SrZnP (C2/m)
functional: PBEsol+D3(BJ)
cell volume per atom: 22 Å³ per atom